Simulation summary

When Sr4N2Se (Cmcm) is calculated with DFT-HSE06, the calculated band gap is 1.20 eV. When BClBrI (P2_1/m, #11) is calculated with r2SCAN+D3(BJ) (remark: without LO-TO splitting), the highest zone-center phonon is 879 cm⁻¹. We ran DFT-PBEsol on MgLaZn2Cd (I-4m2, #119) (constrained to the MgLaZn2In lattice) and found that its density of states within about 0.2 eV of the Fermi level is 0.877 states/eV per atom, its Drude plasma energy (mean over directions) is 4.717 eV, its Drude plasma energy (in the basal plane) is 4.882 eV, its Drude plasma energy (along c) is 4.368 eV, its resistivity times mean free path, ρλ (mean over directions) is 10.84 10⁻¹⁶ Ω m² and its resistivity times mean free path, ρλ (in the basal plane) is 9.871 10⁻¹⁶ Ω m². When Zr2PdCu3Al2 (P3m1, #156) is calculated with DFT-r2SCAN, the volume is 15.8 Å³ per atom. When AuAlS2 (P2/c, #13) (uniaxial ε_[001] = +2.25%, ε_⊥ = 0) is calculated with DD-PBE0, the calculated band gap is 1.52 eV. Experiment gives unstrained SiC (3C, F-43m) a smallest direct gap of 6.0 eV (298 K). When 15R-silicon carbide (+1.6% (11-20) biaxial strain) is calculated with DFT-HSE06, the calculated smallest direct gap is 4.166 eV, the energy relative to the unstrained cell is 9.374 meV/atom and the mean in-plane stress, positive in tension is 8.929 GPa. When AlSb2O4Br (P4/mmm, #123) is calculated with DFT-r2SCAN, the electron effective mass is 0.26 electron masses. We ran DFT-r2SCAN on In4AsPBi2 (I-4) and found that its lowest optical phonon at the zone centre (negative if imaginary) is 34.76 cm⁻¹. We ran rVV10 on WMo2S4Te2 (Cm, #8) (remark: without LO-TO splitting) and found that its highest zone-center phonon is 402 cm⁻¹. We ran DFT-PBEsol on IrIn2 (C2/m, #12) and found that its elastic Debye temperature is 219.0 K. We ran DFT-HSE06 on Sc4Si3GeO14 (Pm, #6) and found that its calculated smallest direct gap is 6.588 eV. We ran DFT (LDA) on sulphur (Cmcm, #63) (at p = 4 GPa) and found that its lowest optical phonon at the zone centre (negative if imaginary) is 94.79 cm⁻¹.